First-principles data

* α-cristobalite SiO₂(101) with 4.9 single Si-OH groups per nm², reaction O-InMe2* + O3 → O-InMe(OOOMe)* (oxidant's insertion; following O-H* + InMe3 → O-InMe2* + CH4; the grafted In is bonded to one O and one OH of the surface), surface supercell of 1.63 nm²: RPBE//r²SCAN+rVV10 (remark: not checked against measurements; the surface has already gained unpaired spins) precursor-state adsorption energy before reaction (negative = bound) -0.08 eV
* dimerized Si(100)-(2×1), θ(H) = 1 ML, one H on every dimer atom, reaction Si-H* + MoCl5 → Si-Cl* + MoHCl4 (ligand's swap with surface hydrogen), surface supercell of 1.18 nm²: HSE06-D3(BJ)//r²SCAN+rVV10 with a CCSD(T) cluster correction (remark: not checked against measurements) precursor-state adsorption energy before reaction (negative = bound) -0.96 eV, overall reaction energy, from separated reactants to separated products -0.39 eV, reaction energy from separated reactants to adsorbed products, before desorption -0.94 eV, energy of desorption of the gaseous product 0.56 eV